First-principles data

MgLaIr2Ge2 (space group P-3m1), (10-10) surface, 15.0 Å film
functional: hybrid DFT (HSE06)
computed energy band gap: 0.00 eV